Simulation summary

At the r2SCAN+D4 level, Mo1 S8 W1 (Pc) shows a density ρ of 3.81 g/cm³ and a formation energy with respect to competing phases of 20 meV/atom.
At the HSE level, Ba2 Mn2 O5 (Ama2) shows a theoretical lowest direct bandgap of 3.13 eV and a theoretical band gap in the presence of spin-orbit coupling of 3.12 eV.
At the HSE level, barite-type caesium perchlorate shows a theoretical lowest direct bandgap of 7.77 eV.
At the r²SCAN level, Ba1 Bi1 O6 Sr1 Y1 (P4_2/n) shows a ΔE_f of -2.66 eV per atom.